DFT results

HSE12s run on LaYSeP (space group R3m) finished: calculated VBM–CBM gap = 0.00 eV